- ionizing collision of an electron with a free TaCl3Br2 molecule producing TaCl2Br2 + Cl⁺ + 2e: PBE0-D3(BJ)//ωB97X-D3(BJ) (remark: not checked against measurements) minimum energy thermochemically required for the reaction at 0 K 16.57 eV
- InH3⁺ (weakly bound cluster of fragments) + PH3 + 2e⁻ product channel of electron collisions with InH3(PH3) in the gas phase: CCSD(T)//ωB97X-D3(BJ) (remark: not checked against measurements) minimum energy thermochemically required for the reaction at 0 K 10.00 eV
- O-loss channel forming P(O)H⁻ in DEA to gaseous PO2H: B2GP-PLYP-D3(BJ)//ωB97X-D3(BJ) (remark: not checked against measurements) minimum energy thermochemically required for the reaction at 0 K 4.74 eV
- gas-phase dissociative ionization e⁻ + Me-amd → CH3NCNCH3⁺ + CH3 + 2 e⁻, parent molecule: the neutral radical of the N,N'-dimethylacetamidinato ligand: CCSD(T)//ωB97X-D3(BJ) (remark: not checked against measurements) minimum energy thermochemically required for the reaction at 0 K 9.88 eV
- gas-phase dissociative electron attachment e⁻ + GeMe2(OH)2 → GeMe2(OH) + OH⁻: CCSD(T)//ωB97X-D3(BJ) (remark: not checked against measurements) minimum energy thermochemically required for the reaction at 0 K 2.93 eV
- the gas-phase dissociative electron attachment e⁻ + Mo(CF3)Cl5 → MoCl5⁻ + CF3: PBE0-D3(BJ)//ωB97X-D3(BJ) (remark: not checked against measurements) minimum energy thermochemically required for the reaction at 0 K -3.86 eV
- the gas-phase ion-pair formation e⁻ + AsCl2(SMe) → AsCl(SMe)⁺ + Cl⁻ + e⁻: ωB97M-V//ωB97X-D3(BJ) (remark: not checked against measurements) minimum energy thermochemically required for the reaction at 0 K 7.21 eV
- gas-phase DEA channel Nb(SH)2 + e⁻ → Nb(SH) + SH⁻: r2SCAN-D4//ωB97X-D3(BJ) (remark: not checked against measurements) minimum energy thermochemically required for the reaction at 0 K 1.43 eV
- gas-phase dissociative electron attachment e⁻ + AlMe2(OiPr) → AlMe2⁻ + OiPr: PBE0-D3(BJ)//ωB97X-D3(BJ) (remark: not checked against measurements) minimum energy thermochemically required for the reaction at 0 K 4.02 eV
- gas-phase ion-pair dissociation e⁻ + NbH3 → NbH2⁺ (rearranged) + H⁻ + e⁻: r2SCAN-D4//ωB97X-D3(BJ) (remark: not checked against measurements; a structure keeps a stray imaginary mode) minimum energy thermochemically required for the reaction at 0 K 9.17 eV
- the gas-phase dissociative ionization e⁻ + VCl → V + Cl⁺ + 2 e⁻: ωB97M-V//ωB97X-D3(BJ) (remark: not checked against measurements; a ground state's spin is unsure) minimum energy thermochemically required for the reaction at 0 K 17.26 eV
- reaction MoCl3I(g) + e⁻ → MoCl3⁺(g) + I⁻(g) + e⁻: ωB97M-V//ωB97X-D3(BJ) (remark: not checked against measurements) minimum energy thermochemically required for the reaction at 0 K 8.10 eV
- dissociative electron capture by gaseous WO2(NH2)2 to form the WO2(NH2)⁻ anion and neutral NH2: r2SCAN-D4//ωB97X-D3(BJ) (remark: not checked against measurements) minimum energy thermochemically required for the reaction at 0 K 2.61 eV
- Cl-loss channel forming CHI2⁻ in DEA to gaseous CHClI2: CCSD(T)//ωB97X-D3(BJ) (remark: not checked against measurements) minimum energy thermochemically required for the reaction at 0 K 1.13 eV
- the gas-phase dissociative ionization e⁻ + WOF4 → WOF3 + F⁺ + 2 e⁻: r2SCAN-D4//ωB97X-D3(BJ) (remark: not checked against measurements) minimum energy thermochemically required for the reaction at 0 K 23.27 eV
- gas-phase dissociative electron attachment e⁻ + Hf(OMe)4(AsH3) → Hf(OMe)3(AsH3)⁻ (rearranged) + OCH3: PBE0-D3(BJ)//ωB97X-D3(BJ) (remark: not checked against measurements) minimum energy thermochemically required for the reaction at 0 K 4.27 eV